DFT results

crystal	system	theory	remark	total-energy difference E_tot − E_tot(polar) [meV per 10-atom cell]
monolayer CuInP₂S₆ in the CuInP₂S₆-type structure	at +1% biaxial strain, in a form with the mobile ion in the middle plane, moved towards the phosphorus, on the polar form's lattice	r2SCAN	not checked against measurements	317.00
CuInP2S6-type monolayer of CuInP2Se6	in a form with the mobile ion in the middle plane, moved towards the phosphorus, on the polar form's lattice	r²SCAN+rVV10	not checked against measurements	115.47